Relaxed structures from a DFT study of N on As's site at the Ga core of the 30° Shockley partial in GaAs (F-43m)

They can include metastable forms and reference structures, such as a clean host or a free molecule. Learned potentials proposed many of the starting structures, and made any amorphous part.

The defect in the dipole's cell (As287Ga288N, charge +2), relaxed in r2SCAN:
576
Lattice="21.4436 -19.6645 0.9696 20.3312 19.6645 -0.8532 0 0 16.0337" pbc="T T T"
As 12.489 9.425 -0.363
Ga 28.727 10.216 -0.289
Ga 14.815 10.256 -0.251
As 17.19 6.143 -0.184
As 24.151 6.124 -0.15
Ga 19.512 6.946 -0.152
Ga 26.459 6.936 -0.203
As 19.485 9.401 -0.168
As 26.427 9.388 -0.212
Ga 21.802 10.208 -0.163
As 14.832 12.732 -0.239
Ga 24.114 13.478 -0.158
As 21.914 2.855 -0.066
Ga 17.258 3.69 -0.115
Ga 24.221 3.671 -0.091
As 21.804 12.665 -0.129
Ga 17.176 13.499 -0.148
As 24.137 15.934 -0.083
As 17.249 15.954 -0.058
Ga 19.574 16.786 -0.035
As 12.968 -0.454 0.143
Ga 15.214 0.418 0.056
Ga 22.035 0.401 0.053
Ga 26.871 -2.857 0.245
Ga 12.988 -2.917 0.287
As 29.293 -6.935 0.407
As 31.639 -3.594 0.404
Ga 10.732 -6.308 0.468
Ga 31.618 -6.066 0.505
As 10.758 -3.897 0.473
As 8.394 -7.013 0.591
Ga 6.101 -2.901 0.714
Ga 33.981 -2.792 0.866
As 6.135 -0.426 0.854
Ga 3.897 0.446 0.962
As 41.16 -0.41 1.067
As 34.127 -0.35 1.128
Ga 38.847 0.421 1.113
As 4.215 2.887 1.2
Ga 6.578 3.691 1.264
Ga 34.488 3.695 1.449
As 6.634 6.148 1.369
As 34.531 6.15 1.519
Ga 8.979 6.935 1.558
Ga 11.324 10.259 1.62
As 11.424 2.815 1.683
As 32.185 2.974 1.68
As 13.683 6.142 1.721
Ga 29.917 6.978 1.666
As 29.896 9.421 1.69
As 9.578 -0.621 1.766
Ga 13.739 3.683 1.799
As 27.626 6.128 1.791
Ga 16.008 6.966 1.8
As 15.988 9.429 1.771
As 22.959 9.392 1.839
Ga 18.317 10.222 1.83
Ga 25.271 10.201 1.801
As 25.262 12.654 1.83
As 18.431 2.865 1.915
As 25.389 2.853 1.916
Ga 20.746 3.674 1.926
Ga 27.689 3.672 1.853
As 20.677 6.129 1.863
Ga 22.991 6.937 1.854
As 18.33 12.68 1.861
Ga 20.651 13.493 1.88
Ga 23.02 16.778 1.947
As 30.032 -0.423 1.973
Ga 25.54 0.4 2.015
As 20.704 15.952 1.964
As 16.279 -0.411 2.117
As 23.233 -0.417 2.054
Ga 11.762 0.4 2.076
Ga 18.579 0.414 2.075
As 18.706 -16.788 2.187
Ga 21.024 -15.96 2.16
As 21.1 -13.505 2.248
As 21.047 -3.682 2.194
Ga 16.411 -2.866 2.22
Ga 23.363 -2.871 2.198
Ga 16.494 -12.682 2.301
Ga 23.421 -12.684 2.258
As 16.503 -10.229 2.333
As 23.448 -10.227 2.291
Ga 18.811 -9.409 2.289
Ga 25.774 -9.414 2.335
As 18.792 -6.954 2.275
As 25.767 -6.957 2.311
Ga 21.105 -6.138 2.26
As 14.118 -3.704 2.307
As 28.052 -3.684 2.294
Ga 30.373 -2.833 2.333
Ga 32.169 0.624 2.35
Ga 14.159 -6.16 2.352
Ga 28.092 -6.138 2.384
Ga 9.557 -3.011 2.405
As 30.446 -10.255 2.486
Ga 11.879 -9.445 2.468
As 11.864 -7.002 2.495
As 32.788 -6.932 2.54
Ga 7.236 -6.205 2.611
Ga 35.124 -6.138 2.748
As 7.251 -3.758 2.665
Ga 7.485 0.416 2.745
As 35.178 -3.68 2.841
Ga 37.532 -2.89 2.92
As 2.804 -0.419 2.96
Ga 0.512 0.424 3.01
As 37.763 -0.437 3.123
Ga 35.481 0.377 3.155
As 7.79 2.83 3.258
As 35.608 2.852 3.435
Ga 33.389 6.964 3.548
Ga 10.166 3.592 3.609
As 10.159 6.077 3.595
Ga 31.087 3.838 3.692
As 31.056 6.249 3.681
Ga 12.487 6.938 3.701
As 12.489 9.413 3.652
Ga 28.743 10.211 3.717
As 14.924 2.862 3.848
As 17.18 6.144 3.825
Ga 26.469 6.944 3.802
As 19.482 9.403 3.838
As 26.434 9.396 3.795
Ga 14.819 10.231 3.773
Ga 21.802 10.214 3.845
As 14.838 12.695 3.798
Ga 24.126 13.489 3.849
As 21.921 2.856 3.939
As 28.843 2.854 3.85
Ga 17.249 3.685 3.898
Ga 24.226 3.669 3.915
As 24.162 6.124 3.856
Ga 19.506 6.945 3.858
As 21.809 12.674 3.875
Ga 17.17 13.492 3.87
As 24.176 15.951 3.921
Ga 28.918 0.375 4
As 17.226 15.95 3.961
Ga 19.552 16.777 3.981
As 19.774 -0.412 4.07
As 26.633 -0.425 4.071
Ga 15.058 0.416 4.091
Ga 22.074 0.403 4.051
As 22.168 -16.782 4.162
Ga 17.567 -15.965 4.212
Ga 24.501 -15.951 4.176
As 17.581 -3.688 4.22
As 24.534 -3.69 4.227
Ga 19.884 -2.867 4.19
As 12.733 -0.433 4.198
As 17.637 -13.507 4.294
As 24.578 -13.496 4.267
Ga 19.947 -12.684 4.26
Ga 26.913 -12.683 4.332
As 19.966 -10.226 4.293
Ga 15.352 -9.419 4.349
Ga 22.283 -9.41 4.291
As 15.331 -6.968 4.34
As 22.268 -6.953 4.275
Ga 17.635 -6.143 4.281
Ga 24.589 -6.145 4.301
Ga 12.942 -2.884 4.3
Ga 26.855 -2.871 4.264
As 13.056 -10.26 4.433
As 26.948 -10.221 4.353
As 29.297 -6.933 4.414
As 31.657 -3.586 4.411
Ga 29.283 -9.405 4.464
Ga 10.675 -6.147 4.487
Ga 31.626 -6.067 4.507
As 10.639 -3.666 4.498
As 8.387 -7.002 4.6
Ga 6.167 -2.902 4.716
As 6.393 -0.435 4.813
Ga 32.259 0.631 4.844
Ga 34.032 -2.842 4.853
Ga 4.061 0.42 4.933
As 41.136 -0.421 5.115
As 34.394 -0.429 5.239
Ga 38.849 0.42 5.183
As 4.236 2.876 5.197
Ga 6.589 3.68 5.257
As 6.641 6.141 5.366
Ga 34.508 3.737 5.47
As 34.54 6.176 5.543
As 32.229 2.951 5.637
Ga 8.982 6.935 5.56
Ga 11.323 10.263 5.629
As 11.383 2.792 5.715
As 13.672 6.125 5.737
Ga 29.915 6.989 5.718
As 29.897 9.427 5.716
Ga 13.72 3.659 5.819
Ga 27.678 3.681 5.837
As 27.622 6.135 5.803
Ga 16.001 6.954 5.817
As 15.986 9.418 5.795
As 22.958 9.389 5.844
Ga 18.317 10.215 5.84
Ga 25.27 10.195 5.809
As 25.256 12.647 5.841
As 18.437 2.866 5.919
As 25.381 2.853 5.93
Ga 20.751 3.673 5.932
As 20.68 6.128 5.867
Ga 22.994 6.934 5.858
As 18.334 12.674 5.871
Ga 20.654 13.492 5.887
Ga 23.026 16.784 5.942
As 30.256 -0.355 5.965
Ga 18.599 0.413 6.048
As 20.71 15.951 5.966
As 16.306 -0.417 6.064
As 23.205 -0.42 6.088
Ga 25.5 0.399 6.067
As 18.703 -16.785 6.211
Ga 21.02 -15.954 6.177
As 21.045 -3.683 6.211
Ga 16.413 -2.872 6.212
Ga 23.359 -2.873 6.214
As 21.099 -13.499 6.259
Ga 16.506 -12.672 6.314
Ga 23.419 -12.674 6.269
As 16.507 -10.222 6.349
As 23.451 -10.218 6.3
Ga 18.815 -9.406 6.303
Ga 25.778 -9.404 6.346
As 18.791 -6.951 6.291
As 25.778 -6.945 6.319
Ga 14.164 -6.167 6.346
Ga 21.104 -6.138 6.274
As 14.121 -3.711 6.285
As 28.079 -3.66 6.299
Ga 30.405 -2.789 6.335
Ga 11.624 0.389 6.271
Ga 11.886 -9.462 6.441
As 11.87 -7.016 6.435
Ga 28.107 -6.122 6.391
As 30.447 -10.254 6.493
As 32.785 -6.926 6.552
Ga 7.23 -6.22 6.629
Ga 9.523 -3.008 6.62
As 7.225 -3.777 6.708
Ga 35.123 -6.141 6.774
As 35.169 -3.684 6.88
Ga 37.519 -2.885 6.947
As 2.842 -0.411 6.916
Ga 7.344 0.438 6.94
Ga 0.543 0.424 6.998
As 9.512 -0.613 7.248
As 37.711 -0.426 7.189
Ga 35.426 0.429 7.334
As 7.754 2.858 7.284
As 35.594 2.886 7.477
Ga 10.145 3.612 7.631
As 10.152 6.093 7.607
Ga 33.384 6.968 7.574
Ga 31.101 3.697 7.687
As 31.083 6.152 7.688
Ga 12.484 6.948 7.712
As 12.49 9.425 7.662
Ga 28.73 10.209 7.733
As 17.19 6.144 7.834
Ga 26.462 6.933 7.816
As 19.485 9.401 7.847
As 26.428 9.385 7.805
Ga 14.818 10.248 7.792
As 14.837 12.72 7.831
Ga 29.031 0.442 7.941
As 14.946 2.858 7.854
As 28.82 2.881 7.853
Ga 17.258 3.69 7.902
Ga 24.225 3.668 7.929
As 24.153 6.122 7.867
Ga 19.512 6.945 7.864
Ga 21.802 10.208 7.852
As 21.803 12.665 7.884
Ga 17.178 13.494 7.878
Ga 24.114 13.477 7.857
As 24.136 15.934 7.931
As 21.917 2.854 7.952
As 17.25 15.951 7.964
Ga 19.575 16.783 7.989
As 19.733 -0.41 8.09
As 26.726 -0.409 8.055
Ga 15.213 0.418 8.072
Ga 22.041 0.4 8.078
As 22.176 -16.782 8.168
Ga 17.568 -15.962 8.238
Ga 24.51 -15.952 8.177
As 17.564 -3.683 8.231
As 24.551 -3.679 8.235
Ga 19.87 -2.864 8.201
As 12.967 -0.455 8.159
As 17.638 -13.505 8.311
As 24.583 -13.497 8.268
Ga 19.949 -12.682 8.273
Ga 26.919 -12.689 8.334
As 19.972 -10.225 8.304
Ga 22.288 -9.406 8.302
As 22.277 -6.949 8.284
Ga 17.622 -6.14 8.293
Ga 24.6 -6.136 8.309
Ga 12.988 -2.918 8.303
Ga 26.876 -2.859 8.269
As 26.951 -10.225 8.36
Ga 15.341 -9.419 8.362
As 15.315 -6.964 8.353
As 29.296 -6.93 8.425
As 31.64 -3.577 8.43
As 13.035 -10.242 8.45
Ga 29.284 -9.403 8.471
Ga 10.732 -6.31 8.482
Ga 31.622 -6.056 8.518
As 10.757 -3.899 8.488
As 8.395 -7.018 8.609
Ga 6.1 -2.901 8.728
Ga 34 -2.818 8.885
As 6.135 -0.425 8.869
Ga 3.897 0.448 8.976
As 41.172 -0.415 9.131
Ga 38.862 0.414 9.206
As 4.216 2.89 9.214
As 34.231 -0.4 9.341
Ga 6.579 3.696 9.279
As 6.637 6.154 9.386
Ga 34.498 3.697 9.542
As 34.536 6.15 9.564
Ga 8.982 6.944 9.576
Ga 11.328 10.279 9.641
As 11.424 2.814 9.699
As 32.2 2.947 9.715
As 13.685 6.14 9.739
Ga 29.924 6.965 9.704
As 29.899 9.411 9.715
As 9.577 -0.621 9.776
Ga 13.74 3.682 9.816
As 27.627 6.128 9.814
Ga 16.011 6.958 9.823
As 15.994 9.419 9.801
Ga 18.322 10.217 9.849
Ga 25.271 10.2 9.817
As 25.262 12.653 9.844
As 18.431 2.864 9.931
As 25.391 2.853 9.939
Ga 20.746 3.674 9.942
Ga 27.69 3.673 9.882
As 20.677 6.128 9.878
Ga 22.991 6.937 9.87
As 22.96 9.392 9.854
As 18.338 12.674 9.881
Ga 20.658 13.487 9.898
As 30.081 -0.393 10.013
As 20.712 15.945 9.981
Ga 23.026 16.776 9.963
As 16.278 -0.412 10.133
As 23.245 -0.415 10.081
Ga 11.761 0.399 10.091
Ga 18.577 0.412 10.092
Ga 25.558 0.401 10.056
As 18.709 -16.791 10.228
Ga 21.028 -15.959 10.189
As 21.049 -3.68 10.212
Ga 16.41 -2.867 10.236
Ga 23.365 -2.868 10.218
As 21.103 -13.503 10.269
Ga 16.499 -12.682 10.332
Ga 23.425 -12.68 10.278
As 23.453 -10.222 10.309
Ga 18.813 -9.408 10.31
As 18.793 -6.953 10.294
As 25.777 -6.947 10.329
Ga 21.106 -6.136 10.279
As 14.117 -3.705 10.323
As 28.072 -3.666 10.315
As 16.505 -10.229 10.355
Ga 25.78 -9.405 10.354
Ga 14.157 -6.161 10.368
Ga 28.104 -6.121 10.404
Ga 9.556 -3.011 10.419
Ga 30.398 -2.804 10.378
Ga 32.246 0.6 10.391
As 30.452 -10.241 10.504
Ga 11.879 -9.447 10.48
As 11.863 -7.004 10.508
As 32.796 -6.901 10.56
Ga 7.236 -6.205 10.626
As 7.25 -3.758 10.679
Ga 35.12 -6.08 10.807
Ga 7.488 0.419 10.758
As 35.168 -3.593 10.926
Ga 37.541 -2.891 10.944
As 2.827 -0.422 10.983
Ga 0.543 0.424 11.044
As 37.704 -0.439 11.217
As 7.792 2.833 11.272
Ga 35.365 0.269 11.524
As 35.585 2.793 11.532
Ga 10.168 3.594 11.625
As 10.161 6.081 11.611
Ga 33.38 6.982 11.571
Ga 31.112 3.784 11.743
As 31.067 6.21 11.713
Ga 12.489 6.942 11.717
As 12.491 9.42 11.667
Ga 28.741 10.215 11.733
As 17.184 6.137 11.843
Ga 26.466 6.945 11.82
As 26.433 9.397 11.811
Ga 14.819 10.239 11.793
As 14.845 12.708 11.821
As 14.924 2.86 11.864
As 28.85 2.857 11.88
Ga 17.25 3.679 11.915
Ga 24.224 3.671 11.934
As 24.159 6.126 11.872
Ga 19.508 6.943 11.874
As 19.487 9.4 11.856
Ga 21.805 10.212 11.862
As 21.815 12.671 11.893
Ga 17.182 13.491 11.888
Ga 24.13 13.487 11.865
As 24.181 15.949 11.938
As 21.919 2.856 11.956
As 17.239 15.943 11.979
Ga 19.564 16.768 11.998
As 19.772 -0.412 12.086
As 26.689 -0.413 12.106
Ga 15.055 0.414 12.106
Ga 22.07 0.404 12.068
Ga 28.995 0.387 12.062
As 22.182 -16.78 12.184
Ga 24.513 -15.944 12.194
As 17.58 -3.688 12.237
As 24.542 -3.684 12.244
Ga 19.883 -2.867 12.207
As 12.73 -0.433 12.214
Ga 17.553 -16 12.258
As 17.629 -13.531 12.321
As 24.588 -13.488 12.285
Ga 19.94 -12.694 12.28
Ga 26.923 -12.668 12.349
As 19.964 -10.233 12.311
Ga 22.282 -9.411 12.308
As 22.271 -6.953 12.292
Ga 17.634 -6.142 12.298
Ga 24.594 -6.14 12.317
Ga 12.94 -2.884 12.316
Ga 26.864 -2.862 12.282
As 26.964 -10.202 12.37
Ga 15.35 -9.417 12.367
As 15.33 -6.967 12.357
As 29.332 -6.887 12.43
As 31.744 -3.462 12.438
As 13.05 -10.247 12.451
Ga 29.302 -9.371 12.48
Ga 10.673 -6.145 12.5
Ga 31.671 -5.98 12.524
As 10.637 -3.664 12.513
As 8.386 -7 12.615
Ga 6.17 -2.901 12.732
As 6.41 -0.436 12.83
Ga 34.122 -2.428 12.932
Ga 4.084 0.421 12.95
Ga 32.564 0.494 12.876
As 41.158 -0.432 13.136
N 34.382 -0.393 13.2
Ga 38.874 0.4 13.21
As 4.245 2.878 13.214
Ga 6.595 3.685 13.273
As 6.647 6.147 13.382
Ga 34.503 3.798 13.507
As 34.533 6.219 13.564
Ga 8.987 6.944 13.574
Ga 11.329 10.279 13.639
As 11.383 2.791 13.731
As 32.282 2.868 13.669
Ga 29.912 6.989 13.728
As 29.894 9.428 13.728
Ga 13.72 3.658 13.834
As 13.673 6.123 13.751
As 27.619 6.137 13.82
Ga 16.003 6.948 13.831
As 15.991 9.411 13.804
Ga 25.269 10.196 13.827
As 18.437 2.864 13.937
As 25.379 2.855 13.945
Ga 20.749 3.674 13.949
Ga 27.675 3.682 13.86
As 20.679 6.128 13.885
Ga 22.992 6.936 13.875
As 22.959 9.39 13.863
Ga 18.32 10.212 13.856
As 25.257 12.648 13.859
As 18.341 12.67 13.889
Ga 20.661 13.487 13.905
As 30.389 -0.341 14.006
As 20.718 15.945 13.984
Ga 23.033 16.782 13.958
As 16.303 -0.417 14.08
As 23.205 -0.419 14.099
Ga 18.596 0.412 14.063
Ga 25.5 0.4 14.076
As 18.725 -16.804 14.235
Ga 21.032 -15.952 14.195
As 21.045 -3.682 14.226
Ga 16.412 -2.871 14.229
Ga 23.358 -2.871 14.228
As 21.101 -13.499 14.277
Ga 16.508 -12.665 14.334
Ga 23.422 -12.671 14.286
As 23.454 -10.216 14.316
Ga 18.815 -9.403 14.319
As 18.792 -6.95 14.307
As 25.784 -6.94 14.335
Ga 21.104 -6.137 14.29
As 14.12 -3.709 14.301
As 28.087 -3.652 14.314
Ga 30.41 -2.775 14.349
Ga 11.624 0.389 14.289
As 16.508 -10.216 14.365
Ga 25.782 -9.399 14.362
Ga 14.163 -6.163 14.362
Ga 28.115 -6.113 14.406
As 30.454 -10.242 14.507
Ga 11.879 -9.45 14.456
As 11.866 -7.007 14.451
As 32.787 -6.901 14.562
Ga 7.23 -6.217 14.645
Ga 9.524 -3.008 14.638
Ga 35.104 -6.065 14.749
As 7.226 -3.775 14.726
As 35.167 -3.572 14.873
As 2.863 -0.415 14.927
Ga 35.214 0.292 14.948
Ga 37.54 -2.866 14.957
Ga 0.572 0.423 15.004
Ga 7.348 0.439 14.96
As 37.604 -0.411 15.138
As 9.514 -0.614 15.271
As 7.755 2.859 15.302
As 35.567 2.788 15.429
Ga 10.146 3.613 15.647
As 10.152 6.093 15.621
Ga 33.369 6.995 15.588
Ga 31.11 3.69 15.679
As 31.079 6.151 15.689
Ga 12.485 6.948 15.724
Ga 29.043 0.43 15.932
As 14.945 2.859 15.871
As 28.826 2.875 15.861
As 19.729 -0.41 16.104
As 26.727 -0.408 16.053
As 22.189 -16.783 16.183
Ga 17.534 -15.998 16.232
Ga 24.518 -15.951 16.193
As 17.563 -3.682 16.247
As 24.548 -3.681 16.249
Ga 19.87 -2.864 16.216
As 17.625 -13.529 16.32
As 24.586 -13.497 16.284
Ga 19.937 -12.694 16.288
As 19.966 -10.233 16.318
Ga 22.284 -9.411 16.317
As 22.275 -6.953 16.298
Ga 17.622 -6.138 16.308
Ga 24.598 -6.138 16.323
Ga 26.921 -12.69 16.35
As 26.951 -10.227 16.376
Ga 15.339 -9.414 16.377
As 15.315 -6.96 16.369
As 13.029 -10.222 16.465
Ga 29.283 -9.407 16.487
